HSE06 ΔSCF on r²SCAN geometries predicts that an O atom (neighbours Ga at 1.84 Å (which has 3 O), In at 2.14 Å (5 O), In at 2.17 Å (5 O); 2.83 Å from the defect) at interstitial H (charge -1; as H on metal; nearest metals Ga at 1.6 Å, Zn at 2.1 Å, Ga at 3.2 Å, Zn at 3.4 Å and In at 3.7 Å) in amorphous InGaZnO4 of low density (4.75 g/cm³) (remark: not checked against measurements; a learned potential made the glass; usually not the lowest form at this charge; without the cell's charged background, about 0.2 eV higher per unit of positive charge) has a core-level O 1s binding-energy shift (relative to its element's mean in the defect-free film) of -0.91 eV.
harmonic transition-state theory on r²SCAN+rVV10//rev-vdW-DF2 gives the decomposition of the HBr adsorbate to Br and H adatoms on aluminum-terminated Al3Ta(110) (remark: the same calculation in rev-vdW-DF2 missed its lab check on barriers) a log10 of the forward rate constant in s⁻¹ (200 °C) of 12.2, a log10 of the forward rate constant in s⁻¹ (300 °C) of 12.2, a log10 of the forward rate constant in s⁻¹ (400 °C) of 12.3 and a log10 of the reaction probability per collision from the gas (300 °C) of -0.1.
HSE06 ΔSCF on r²SCAN+rVV10 geometries predicts that a C atom (in C13H17HfO; bonded to H, 2 C and Hf; C-C 1.41 to 1.42 Å, C-Hf 2.55 Å; one of 4 alike) of the adsorbed product of the step O-H* + Hf(MeCp)2Me(OMe) → O-Hf(MeCp)2(OMe)* + CH4 on hydroxylated α-Al2O3(0001), with 15.3 bridging OH per nm² (coverage 0.73 per nm²) (remark: its lab check passed, but had no case like this; the product may have lower forms) has a core-level C 1s binding energy (from the vacuum level of the adsorbate-free surface, calibrated to one measured line) of 288.20 eV.
TASK gives nickel monoboride (NiB) [Cmcm, orthorhombic] (remark: not checked against measurements) a ballistic conductance per area (across the (111) plane) of 0.692 ×10¹⁵ S/m² and a ballistic conductance per area (mean over all planes) of 0.708 ×10¹⁵ S/m².
r2SCAN predicts that an O atom (bonded to 3 In; 2.37 Å from the defect) at interstitial H (charge -1; as a hydroxyl; nearest metals Ga at 2.3 Å, In at 2.5 Å, In at 2.5 Å, In at 2.8 Å and Ga at 2.9 Å) in amorphous 3:1:1 indium-gallium-zinc oxide (remark: such values missed their lab check; a learned potential made the glass; it may ionize in a larger cell; metals trap two of the electrons, and in HSE06 such forms are almost never as stable as charge +1; includes a lasting rearrangement of the glass) has a quadrupole coupling C_Q of ¹⁷O of 5.68 MHz and a field-gradient asymmetry η of 0.20.
RPBE on rescaled rev-vdW-DF2 geometries gives Ru/Si-terminated CsCl-type RuSi(110) with one Ru atom replaced by Ga at a depth of 4.2 Å (remark: the same calculation in rev-vdW-DF2 missed its lab check on pure metals) a substitution energy (Ga taken from gaseous GaH3 minus 3/2 H2, Ru returned to solid Ru) of 2.02 eV.
PBEsol gives rutile TiO2 with 2 Y for Ti and 1 O vacancy in 8 formula units (lowest arrangement found, (101) film clamped to the lattice of IrO2, space group P1) (remark: not checked against measurements; the rutile cell is partly reconstructed) a strain energy relative to the stress-free cell of 91.5 meV per formula unit, a mean in-plane stress (positive if tensile) of -3.0 GPa, a strain imposed on the film's plane through the basal lattice constant (positive if tensile) of -5.80 % and a strain imposed on the film's plane through lattice constant c (positive if tensile) of 1.10 %.
scalar-relativistic r²SCAN gives the Tc + Ba system (two neutral atoms in free space) (lowest-energy electronic state found) an energy of the next electron configuration found above the lowest (0.4 Å apart) of 0.99 eV, an energy of the next electron configuration found above the lowest (0.7 Å apart) of 0.19 eV, an energy of the next electron configuration found above the lowest (0.8 Å apart) of 0.13 eV, an energy of the next electron configuration found above the lowest (1.2 Å apart) of 0.89 eV, an energy of the next electron configuration found above the lowest (1.3 Å apart) of 0.30 eV and an energy of the next electron configuration found above the lowest (1.4 Å apart) of 0.37 eV.
HSE06 on r²SCAN geometries predicts that an O atom (bonded to 4 Zn; 3.41 Å from the defect) at interstitial H (charge +1; as a hydroxyl; nearest metals Zn at 2.4 Å, In at 2.5 Å, Zn at 2.6 Å, In at 2.6 Å and In at 2.7 Å) in amorphous In-Zn oxide (In:Zn = 1:1) (remark: such values missed their lab check; a learned potential made the glass) has a quadrupole coupling C_Q of ¹⁷O of 2.61 MHz.
PBE0-D3(BJ)//ωB97X-D3(BJ) gives the gas-phase ion-pair formation e⁻ + GeMe3Cl → GeMe2Cl⁺ + CH3⁻ + e⁻ (remark: not checked against measurements) a thermochemical threshold energy at 0 K of 10.31 eV.
optB88-vdW//rev-vdW-DF2 gives Ni(CO)2 adsorbed on (110)-oriented, Al/Ni-terminated NiAl after prior adsorption of 5.3 Al(CH3) per nm² (slab cell with a surface area of 0.94 nm²) (remark: the same calculation in rev-vdW-DF2 missed its lab check on clean surfaces) a formation energy (against Ni(s), CH4(g), H2O(g) and H2(g)) of 2.32 eV and a change in adsorption energy from the clean surface (positive if weaker) of -0.54 eV.
LC-ωPBE-D3(BJ)/SMD//B3LYP-D4 gives the aqueous cleavage of the Si-O bond of Si(OH)2-O in the ring Si(OH)2O(Si(OH)2O)3 (a cluster model of SiO2) by acid hydrolysis with H3O⁺ (3 additional explicit H₂O, etchant at 1 mol L⁻¹, associative reaction path) (remark: this method missed its lab check; probably too high, as the hydronium must stay beside the bond) a Gibbs energy of the reactant complex relative to the separated reactants (25 °C) of 18.7 kJ/mol, a Gibbs energy of the first intermediate relative to the separated reactants (adduct, 25 °C) of 73.2 kJ/mol, a Gibbs energy of the second intermediate relative to the separated reactants (adduct, 25 °C) of 82.2 kJ/mol, a Gibbs energy of the third transition state relative to the separated reactants (Si-O breaks and H transfer, 25 °C) of 87.9 kJ/mol and a Gibbs energy of the product complex relative to the separated reactants (25 °C) of 41.9 kJ/mol.
ωB97X-D3(BJ) predicts that the protolytic elimination of H2 from SiH2I2 + HI to form SiHI3 in the gas phase has a H-H distance (new bond in the second product) of 0.76 Å and a H-H Mayer bond order (new bond in the second product) of 1.00.
ωB97X-D3(BJ) predicts that gaseous SiH2FCl⁺ (doublet, cation of: chlorofluorosilane) has a Hirshfeld charge on the Si atom of 0.67 e, a least positive Hirshfeld charge on one H atom of 0.04 e, a most positive Hirshfeld charge on one H atom of 0.12 e, a Hirshfeld charge on the F atom of -0.11 e, a Hirshfeld charge on the Cl atom of 0.27 e and a Hirshfeld spin population on the Si atom of 0.16.
r²SCAN+rVV10 predicts that a shorted capacitor of wurtzite Al0.67Sc0.33N (0001) between Pt(111) electrodes (8 cation planes thick, ordered alloy with zigzag chains of the rarer cation, fcc Pt strained to fit the film, abrupt single-domain model, with Al in place of all the outermost cations at its top interface) (remark: not checked against measurements) has a difference between the polarities in the two interfaces' mean electron barrier (polarized up minus down) of -0.24 eV, an energy difference between the polarities (polarized up minus down) of 0.14 J/m² and a voltage on the top electrode that makes both polarities equally stable (to first order) of -0.07 V.
ωB97M-V//ωB97X-D3(BJ) gives gaseous GeCl3(NiPr2) (name: trichloro(diisopropylamino)germane) (remark: not checked against measurements) a vertical ionization energy of 8.63 eV, an adiabatic ionization energy of 8.11 eV, an adiabatic electron affinity of 1.35 eV and an anion vertical detachment energy of 3.08 eV.
ωB97M-V//ωB97X-D3(BJ) gives the gas-phase dissociation CF3CH=CHCF3⁻ → CF3CHCCF3⁻ + H (parent molecule: (E)-1,1,1,4,4,4-hexafluoro-2-butene) (remark: not checked against measurements) a dissociation energy at 0 K of 2.60 eV.
harmonic transition-state theory on rev-vdW-DF2 gives the reaction AlHCl* → AlH* + Cl* on Al/Rh-terminated RhAl(110) (remark: this method missed its lab check on barriers; a bond is so stretched that an adsorbate may be little more than its pieces) a log10 of the forward rate constant in s⁻¹ (200 °C) of 3.7, a log10 of the forward rate constant in s⁻¹ (300 °C) of 5.3 and a log10 of the forward rate constant in s⁻¹ (400 °C) of 6.3.
B2GP-PLYP-D3(BJ)//ωB97X-D3(BJ) predicts that cleavage of the Ti(SiCl3)Cl2–Cl bond in gas-phase Ti(SiCl3)Cl3 (remark: not checked against measurements) has a bond dissociation energy at 0 K of 3.92 eV.
HISS predicts that the point defect Pd_Hf in monoclinic hafnium(IV) oxide [P2_1/c, monoclinic] (overall spin moment 1 μB when the defect charge is -1, 0 μB when it is -2, metastable arrangement when it is -2) (remark: a lower electronic state was found; such values missed their lab check) has an emission width at 0 K (electron capture at charge -1) of 0.56 eV.
rev-vdW-DF2 gives outward diffusive transport of F at the mixed Ni–Si termination of NiSi(111) (axes b < a < c, the most weakly bound atom of an adsorbed layer of 5.2 F atoms/nm² (4 per cell), with the others left on the surface, from its most stable site up to 2.15 Å deep to that on the surface) (remark: not checked against measurements; metastable, as a structure with another adatom moved lies lower; a whole plane shifted sideways, so it may depend on the slab's size; only for the fall into a nearer minimum, so the whole way out may be far slower; the saddle leads to a state with another adatom moved) a rate prefactor (300 °C) of 5.6e+12 s⁻¹.
transition-state theory on r²SCAN+rVV10 predicts that the reaction N-H* + HfCl4 → N-HfCl3* + HCl at a full inhibitor layer of 1,2,4-triazole (bound by triazole + NH2* → C2H2N3* + NH3; 3.4 per nm²), less one molecule per cell, on non-crystalline Si3N4 with 4.3 surface NH2 and 4.3 surface NH per square nanometer (1.16 nm² periodic slab, gas held at 10 Pa) (remark: not checked against measurements; an unconfirmed saddle; its edge-sharing tetrahedra may be unusually reactive; one patch of a glass that a learned potential made; the slab has a lower form; with estimated vibrations) has a log10 of the prefactor of the reaction from the adsorbed state in s⁻¹ (250 °C) of 13.1 and a log10 of the rate constant of the reaction from the adsorbed state in s⁻¹ (250 °C) of -9.9.
r2SCAN predicts that (111) cleavage through a layer of interstitial N in elemental rhodium (Rh) [Fm-3m, cubic] (N coverage 4.0 atoms nm⁻² or 1 per 4 primitive 1×1 cells, no net cell charge, cleavage through a 2.19 Å interlayer gap) (remark: not checked against measurements) has a change in the rigid work of separation per N atom (from the pure crystal's) of -1.81 eV, a peak traction (in rigid separation) of 28.6 GPa and a relative change in the peak traction (from the pure crystal's) of -17.2 %.
PBE0-D3(BJ)//ωB97X-D3(BJ) predicts that the gas-phase dissociative electron attachment e⁻ + WCl5(NH2) → WCl4(NH2)⁻ + Cl (remark: not checked against measurements) has a thermochemical threshold energy at 0 K of -0.91 eV.